Calculated properties

BaCoO2 in P3121, (01-11) surface, ending in half a plane of O over half a plane of Ba, half a plane of O and Co, from the bulk band edges; r²SCAN+U; CBM depth below vacuum: 1.63 eV
NiIrF6(10-12) slab in P-31c, 2 F termination above 2 F, from the bulk band edges; hybrid DFT (HSE06); CBM depth below vacuum: 7.33 eV
ordered Ga0.5Al0.5N(11-20) slab in P3m1, GaAlN2 termination above GaAlN2, from the bulk band edges; DFT (r2SCAN); CBM depth below vacuum: 2.66 eV
KMgP(103) slab in P4/nmm, KP termination above Mg, from the bulk band edges; DFT (r2SCAN); CBM depth below vacuum: 1.04 eV
SbAs3Se6(10-2) slab in P21/m, Se termination above Sb, from the bulk band edges; r²SCAN+rVV10; CBM depth below vacuum: 4.48 eV
ordered BaSe0.8S0.2(001) slab in Immm, a half layer of BaSe termination above BaSe, BaSe and BaSe, from the bulk band edges; r²SCAN+rVV10; CBM depth below vacuum: 2.34 eV
SrRu2O6(10-11) slab in P-31m, 2 O termination above Ru, from the bulk band edges; DFT (r2SCAN); CBM depth below vacuum: 5.00 eV
Cu3VSeS3(0001) slab in R3m, V termination above SeS3, from the bulk band edges; DFT (r2SCAN); CBM depth below vacuum: 3.22 eV
barium hydride nitride(0001) slab in R-3m, a half layer of H termination above Ba, from the bulk band edges; DFT (r2SCAN); CBM depth below vacuum: 2.22 eV
kotoite-type cadmium orthoborate(010) slab, O termination above B, 2 O and 3 Cd, from the bulk band edges; DFT (r2SCAN); CBM depth below vacuum: 5.87 eV
Ca3Co2O6 in C2/c, (11-1) surface, ending in 2 Ca over 2 O, from the bulk band edges; r²SCAN+U; CBM depth below vacuum: 2.26 eV
K6CdO4(11-20) slab in P63mc, K (out of KO) termination above O (out of KO) and K, from the bulk band edges; DFT (r2SCAN); CBM depth below vacuum: -0.08 eV
wolframite-type scandium orthotantalate(001) slab, O termination above O and ScTa, from the bulk band edges; hybrid DFT (HSE06); CBM depth below vacuum: 2.40 eV
Ba3Al2P4(011) slab in Pnma, Ba termination above AlP, from the bulk band edges; hybrid DFT (HSE06); CBM depth below vacuum: 1.97 eV
Sr2NbO3N in Cmcm, (001) surface, ending in half a plane of ON over Sr2NbO2, from the bulk band edges; hybrid DFT (HSE06); CBM depth below vacuum: 3.83 eV
tetragonal Ruddlesden-Popper Sr3Hf2O7(101) slab, a half layer of Sr termination above O, Sr and O, from the bulk band edges; hybrid DFT (HSE06); CBM depth below vacuum: -0.28 eV
BaAg2SiS4(010) slab in I222, 2 S termination above BaAg2Si, from the bulk band edges; DFT (r2SCAN); CBM depth below vacuum: 3.62 eV
CuAlTeS(110) slab in Cc, Te termination above Al, from the bulk band edges; hybrid DFT (HSE06); CBM depth below vacuum: 3.41 eV
TeO2 in Pmc21, (110) surface, ending in O over TeO, from the bulk band edges; r²SCAN+rVV10; CBM depth below vacuum: 3.74 eV
Ca11Si4O18S(101) slab in I4/mmm, CaS termination above Ca, from the bulk band edges; DFT (r2SCAN); CBM depth below vacuum: 0.56 eV
Zn3WN4(010) slab in Pmn21, Zn2N2 termination above ZnWN, from the bulk band edges; hybrid DFT (HSE06); CBM depth below vacuum: 2.33 eV
AgGaTeSe in Cc, (110) surface, ending in Te over Ga, from the bulk band edges; r²SCAN+rVV10; CBM depth below vacuum: 4.52 eV
YCuS2 in P212121, (001) surface, ending in S over YCu, from the bulk band edges; DFT (r2SCAN); CBM depth below vacuum: 4.32 eV
RbGd2CuSe4(011) slab in Cmcm, Cu termination above Se and Se, from the bulk band edges; hybrid DFT (HSE06); CBM depth below vacuum: 3.81 eV
Ba8HfTi7O24 in I4mm, (110) surface, ending in half a plane of O over Ba4HfTi3O4, from the bulk band edges; hybrid DFT (HSE06); CBM depth below vacuum: 3.66 eV
SnSi2O6 in C2/c, (100) surface, ending in 2 O over Si, from the bulk band edges; hybrid DFT (HSE06); CBM depth below vacuum: 4.38 eV
AgGeNbO5(110) slab in C2/c, O termination above AgGeO, from the bulk band edges; DFT (r2SCAN); CBM depth below vacuum: 4.32 eV
CaFe2Si4O12(11-1) slab in C2, Ca0.5O (out of CaO) termination above Si, from the bulk band edges; r²SCAN+U; CBM depth below vacuum: 4.45 eV
BaSe3 in P-421m, (100) surface, ending in Se over BaSe, from the bulk band edges; r²SCAN+rVV10; CBM depth below vacuum: 4.31 eV
TiFeRhAl(100) slab in F-43m, FeRh termination above TiAl, from the bulk band edges; DFT (r2SCAN); CBM depth below vacuum: 3.60 eV
cubic lanthanum aluminium oxide(100) slab in Pm-3m, a half layer of LaO termination above AlO2, from the bulk band edges; hybrid DFT (HSE06); CBM depth below vacuum: -0.11 eV
C16H26Cu2N4O12(010) slab in P-1, H (out of H2O) termination above a half layer of H, C, HO (out of H2O) and H, from the bulk band edges; hybrid DFT (HSE06); CBM depth below vacuum: 2.70 eV